Computed values

compound	space group	system	functional	result
GeSi6C	P3m1	-	PET-MAD-S 1.6 (machine-learned potential)	lowest optical phonon at the zone centre (negative if imaginary) 83.07 cm⁻¹
VLiF6	Fm-3m	-	r2SCAN+D3(BJ)-ATM	lowest optical phonon at the zone centre (negative if imaginary) -47.24 cm⁻¹; mean electronic relative permittivity 2.327; long-wavelength refractive index (mean over directions) 1.526; birefringence (extraordinary less ordinary index) 0.000
AuSn2Sb	R3m	-	PET-OMAD-S (machine-learned potential)	lowest optical phonon at the zone centre (negative if imaginary) 68.41 cm⁻¹
MgCd5S6	Cm	-3.6% biaxial strain in the (010) plane, other dimensions held	DFT-PBEsol	lowest optical phonon at the zone centre (negative if imaginary) 30.09 cm⁻¹; mean electronic relative permittivity 5.837; long-wavelength refractive index (mean over directions) 2.416
BiCdCs	P4/nmm	+3.6% shear, axes [100] and [001]	SevenNet-0 (machine-learned potential)	lowest optical phonon at the zone centre (negative if imaginary) 17.79 cm⁻¹
Ni4HgCa	F-43m	-	DFT-PBEsol	lowest optical phonon at the zone centre (negative if imaginary) 101.2 cm⁻¹
PtMo	P4/mmm	-	DFT-r2SCAN	lowest optical phonon at the zone centre (negative if imaginary) 129.7 cm⁻¹
AlAsO4	F-43m	-	DFT-HSE06	lowest optical phonon at the zone centre (negative if imaginary) -108.3 cm⁻¹
Sr2AlVO6	Fm-3m	-	DFT-HSE06	lowest optical phonon at the zone centre (negative if imaginary) 136.5 cm⁻¹
AlAgIrMg	F-43m	in the MgIrRhAl lattice	MACE-MPA-0 (machine-learned potential)	lowest optical phonon at the zone centre (negative if imaginary) 139.2 cm⁻¹
SnVS3Se	P3m1	in the VPtS3Se lattice	r2SCAN+D3(BJ)	lowest optical phonon at the zone centre (negative if imaginary) 45.23 cm⁻¹
IrNb	P4/mmm	-0.5% axial strain in the [100] direction	DFT-r2SCAN	lowest optical phonon at the zone centre (negative if imaginary) 147.3 cm⁻¹
cubic Cs2NaAlF6	Fm-3m	+2% biaxial strain in the (001) plane, other dimensions held	DFT-r2SCAN	lowest optical phonon at the zone centre (negative if imaginary) 80.43 cm⁻¹
Ga2Cd3	P-3m1	in the Ag3Ga2 lattice	DFT-HSE06	lowest optical phonon at the zone centre (negative if imaginary) 39.68 cm⁻¹
AlGa2InSb4	Amm2	-	DFT (LDA)	lowest optical phonon at the zone centre (negative if imaginary) 31.32 cm⁻¹
ordered MgS0.8Te0.2	I-4m2	(001) biaxial strain, ε = +2%	DFT-r2SCAN	lowest optical phonon at the zone centre (negative if imaginary) 57.21 cm⁻¹; mean electronic relative permittivity 4.098; long-wavelength refractive index (mean over directions) 2.024; birefringence (extraordinary less ordinary index) -0.006